According to r²SCAN, Ge interstitial migration in NbB2 [P6/mmm] (remark: not checked against measurements; the ideal crystal is unstable in this method; a lower path may be missing) has a migration barrier (within the (001) plane) of 3.44 eV, a upper bound on the migration barrier (in all three dimensions) of 3.81 eV, a solution energy at the highest saddle (against bulk Ge) of 12.82 eV and a migration barrier as a true interstitial, never resting on a host atom's site of 0.51 eV.

At the GGA-PBEsol level, the band of the symmetric C-H stretch of CH3 bonded to Si (3 modes per cell) at the reacting site before the step O-SiMe3* + GaMe3 → O-GaMe2* + SiMe4 (earlier: SiMe3(NMe2) binds at O-H and loses NMe2 as HNMe2) on α-cristobalite SiO2(101) with 4.9 single silanols per nm² (1.6 nm² cell) (remark: not checked against measurements; rough, from few k-points) shows an infrared intensity (per cell, summed over both in-plane directions) of 6.9 km/mol.

According to HSE, a Tc substitutional on Ge (Tc(Ge)) in rutile GeO2 [P42/mnm] (net spin 3 μB at charge 0 and 2 μB at charge -1) has a transition level above valence band (0/-1) of 3.53 eV and a transition level below conduction band (0/-1) of 0.24 eV.

At the HISS level, interstitial Cu near the interface of SiO2 on Si3N4 (0.5 Å into the amorphous SiO2 from interface 2, bonded to 2 N + 2 O at charge +2, bonded to 1 N + 1 O + 2 Si at charge -1, Fermi level at the VBM of amorphous Si3N4, against fcc Cu) (remark: one site in one model; not converged with the cell's size; a hybrid's energy for a metal is a doubtful reference; not checked against measurements) shows a formation energy (charge -1) of 6.72 eV.